DFT results

DFT-r2SCAN predicts that an O atom (of a hydroxyl; neighbours Ga at 1.88 Å (which has 4 O), Zn at 2.09 Å (4 O), Zn at 2.12 Å (5 O); H at 0.976 Å; 0.98 Å from the defect) at interstitial H (charge +1; as a hydroxyl; nearest metals Ga at 2.3 Å, Zn at 2.6 Å, Zn at 2.7 Å, Ga at 2.9 Å and In at 3.1 Å) in amorphous InGaZnO4 of low density (5.53 g/cm³) (remark: not checked against measurements; a learned potential made the glass; without the cell's charged background, about 0.2 eV higher per unit of positive charge; with the core hole its sign may differ) has an initial-state O 1s binding-energy shift (relative to its element's mean in the defect-free film) of 1.78 eV and an initial-state O 1s binding-energy shift (relative to the same atom without the defect) of 2.37 eV.